First-principles data

* amorphous indium gallium zinc oxide with an atomic ratio of In:Ga:Zn = 2:1:1, O atom (bonded to 1 In and 2 Ga; 3.89 Å from the defect) at an O vacancy holding one H (charge -1; as H on metal; the missing O was bonded to 1 In, 1 Ga and 1 Zn; nearest metals Ga at 1.5 Å, In at 1.9 Å, Zn at 2.4 Å, Ga at 3.4 Å and Ga at 3.6 Å): HSE06 on r2SCAN geometries (remark: such values missed their lab check; a learned potential made the glass; it may ionize in a larger cell; metals trap two of the electrons, and in HSE06 such forms are almost never as stable as charge +1) quadrupole coupling C_Q of ¹⁷O 5.39 MHz
* amorphous indium gallium zinc oxide with an atomic ratio of In:Ga:Zn = 1:3:6, O atom (bonded to 1 Ga and 2 Zn at 1.81 to 1.95 Å), pristine structure from quench run 6: HSE06 on r2SCAN geometries (remark: such values missed their lab check; a learned potential made the glass) quadrupole coupling C_Q of ¹⁷O 5.08 MHz
* amorphous InGaZnO4 of low density (5.53 g/cm³), O atom (neighbours In at 2.05 Å (which has 5 O), In at 2.08 Å (5 O), In at 2.13 Å (6 O); 2.53 Å from the defect) at an O vacancy with one H 2.7 Å away (charge -1; as H on metal; the missing O was bonded to 1 Ga and 2 Zn; the metals nearest to the vacant site are Ga at 1.4 Å, Zn at 1.8 Å, Ga at 2.9 Å, Zn at 3.4 Å and Ga at 3.7 Å): LAK ΔSCF on r2SCAN geometries (remark: not checked against measurements; a learned potential made the glass; metals trap two of the electrons, and in HSE06 such forms are almost never as stable as charge +1; without the cell's charged background, about 0.2 eV higher per unit of positive charge) core-level O 1s binding-energy shift (relative to its element's mean in the defect-free film) -0.49 eV
* amorphous gallium-zinc oxide (2:1 Ga:Zn), O atom (bonded to 1 Ga and 2 Zn at 1.81 to 1.94 Å), pristine structure from quench run 4: HSE06 on r2SCAN geometries (remark: such values missed their lab check; a learned potential made the glass) quadrupole coupling C_Q of ¹⁷O 5.36 MHz
* B₄C in Cm, Auᵢ: G0W0@r2SCAN + r2SCAN relaxation energies (remark: a lower state may be missing; spin-orbit coupling matters here, and is left out; less sure for a partly filled d or f shell; the host's gap may be too narrow; not converged with the cell's size; not checked against measurements) transition level above valence band (-2/-3) 2.66 eV
* amorphous indium-gallium oxide (2:1 In:Ga), In atom (bonded to 6 O at 2.13 to 2.36 Å), pristine structure from quench run 5: HSE06 on r2SCAN geometries (remark: such values missed their lab check, which had only other elements; a learned potential made the glass; the sign means little, as η is near 1) quadrupole coupling C_Q of ¹¹⁵In -143 MHz
* TMI on a clean Au(111) surface, coverage 0.86 per nm², reacted: split into InC2H6 (on Au) and CH3 (on Au), 1 In-C bond opened: r2SCAN+rVV10 (remark: this method missed its lab check; the real surface's reconstruction is left out; other products may be lower) reactive adsorption energy from the gas (negative if exothermic) -1.59 eV
* bilayer of WSiGeN4 (N-Ge-N-W-N-Si-N from the bottom) on WSi2N4 midway between AbBcBbA BaAcAaB and AbBcBbA CbBaBbC stacking, stacking listed bottom to top, anions in uppercase, layers strained to a common in-plane lattice constant: HSE06-D3(BJ) on r2SCAN+rVV10 geometries (remark: not checked against measurements; sensitive to the layer spacing, which this method didn't relax) energy relative to AbBcBbA BaAcAaB stacking 48.15 meV per unit cell